[HSE06] YNi2Zn3 in P6/mmm, Hf substituting for Y, 1 in 6: electronic density of states near the Fermi level (within about 0.4 eV) = 0.454 states/eV per atom
[TM] PtGeTe(010) surface in Pca2₁, #29, film thickness 18.9 Å: computed energy gap = 0.00 eV
[r2SCAN] PtPdV₆Si₄ in Pm, #6: cell volume per atom = 13.4 Å^3/atom
[LAK] ScTaGa in P4/nmm, #129, Sn substitutional on Ga (SnGa), 1 out of 8 (remark: doubtful: it includes the strain energy of another functional's geometry): substitutional energy = 0.30 eV
[EAM (force field)] TaWMo₄(100) surface in Cmmm, #65, film thickness 6.7 Å: surface energy σ = 2.26 J/m^2
[BEEF-vdW] Mo3W3Ir4Ni2 in Imm2 (remark: doubtful: it includes the strain energy of another functional's geometry): alloy formation enthalpy from the P-6m2 parent compounds Mo₃Ir₂Ni and W₃Ir₂Ni = 1.106 meV/atom
[LDA] MgPbSnSe3 in P3m1, (11-20) surface, 6.2 Å film: valence band maximum below the vacuum level = 4.83 eV
[HSE06] VPt3S8 in P-3m1, Nb substituting for Pt (site 1 of 2), 1 in 9: largest on-site spin moment = 1.248 μ_B